Calculated properties

HSE06 hybrid DFT predicts that AlCo2La2Si (P4mm) has a theoretical bandgap energy of 0.0 eV.
r2SCAN meta-GGA gives Ti3WN4 (P3m1) a mean atomic volume of 12 Å³ per atom.
HSE06 hybrid DFT predicts that Ba3Sr3Zn2 (Immm) has an E_form of -0.1 eV atom⁻¹.
r2SCAN meta-GGA gives ordered In0.25Ga0.75P0.5Sb0.5 (Amm2) (on the lattice of InGa3P2As2) (remark: without LO-TO splitting) a highest-frequency Γ mode without LO–TO splitting of 377 1/cm.
As measured, MoN (phase not stated) has a band gap of 0 eV (a metal, no gap). SCAN gives molybdenum mononitride (P-62m) a theoretical bandgap energy of 0.0 eV.
DFT (PBEsol) predicts that Rb6OTe2 (Fm-3m) has an E_form of -1.0 eV atom⁻¹.
HSE06 hybrid DFT predicts that AlIn3N3Sb (P3m1) has an E_form of 0.1 eV atom⁻¹.
DFT (PBEsol) predicts that scandium disilicate (P21/c) (on the lattice of Y2Si2O7) (remark: without LO-TO splitting) has a highest-frequency Γ mode without LO–TO splitting of 1096 1/cm.